{"compound": "reaction Zr(N(CH3)2)2(Cp)* → Zr(N(CH3)2)(Cp)* + N(CH3)2* on Al-terminated D023-ZrAl3(110)", "method": "harmonic transition-state theory on rev-vdW-DF2", "remark": "this method missed its lab check on barriers", "log10 of the forward rate constant in s⁻¹ at 200 °C": 5.6, "log10 of the forward rate constant in s⁻¹ at 300 °C": 7.0, "log10 of the forward rate constant in s⁻¹ at 400 °C": 8.1, "lg(k_rev/s⁻¹) at 300 °C, site-normalised, unit coverages": -0.8}
{"compound": "product complex of the gas-phase ligand exchange Ir(acac)(cod) + AlCl3 → Ir(cod)Cl + Al(acac)Cl2", "system": "singlet; acac: acetylacetonate, cod: 1,5-cyclooctadiene", "method": "ωB97X-D3(BJ)", "aluminum–oxygen distance for the bond that the reaction forms [Å]": 1.85, "MBO of the Al–O bond that forms in the reaction": 1.47}